First-principles data

formula & symmetry & functional & result \\
\hline
C₁₂H₁₃N₃S & P-1, #2 & r2SCAN+rVV10 shifted to the HSE06 gap & optical absorption edge at 1 μm⁻¹ (direct transitions only) 3.70 eV; calculated absorption edge offset above E_g 0.05 eV; optical absorption edge at 10 μm⁻¹ (direct transitions only) 3.77 eV; optical absorption coefficient for vertical transitions at a wavelength of 589 nm 0.00 per μm; η_max of an ideal 0.5 μm thick solar cell (direct transitions only) 0.6 % \\
F7 Tl3 W1 & R3m, #160 & r2SCAN+U & dE_g/dP 60.6 meV/GPa; calculated band gap volume deformation potential -1.94 eV; calculated logarithmic volume derivative of the minimum direct bandgap -2.99 eV; logarithmic derivative of the magnetic moment with respect to volume 0.01; bulk modulus under hydrostatic loading 32.0 GPa \\